Calculated properties

C_O defect near the interface between amorphous Al<sub>2</sub>O<sub>3</sub> and the amorphous InGaZnO<sub>4</sub> beneath it, within non-crystalline InGaZnO<sub>4</sub>, 6.9 Å from interface no. 1
functional: DFT-HSE06
remark: one site in one model; a metastable level; the glass itself may hold the carrier; includes a wider rearrangement of the stack; an unsure charge correction; this method missed its lab check
thermodynamic charge-state transition energy (+5/+4) measured from the valence band top of amorphous InGaZnO<sub>4</sub>: 1.71 eV

defect complex of an oxygen vacancy and an added selenium atom near the a-SiO<sub>2</sub>/a-InGaZnO<sub>4</sub> heterointerface, within non-crystalline InGaZnO<sub>4</sub>, 1.3 Å from interface no. 1
functional: DFT-r2SCAN
remark: one site in one model; the glass itself may hold the carrier; includes a wider rearrangement of the stack; the same calculation in HSE06 missed its lab check
thermodynamic charge-state transition energy (+2/0) measured from the valence band top of amorphous InGaZnO<sub>4</sub>: 1.02 eV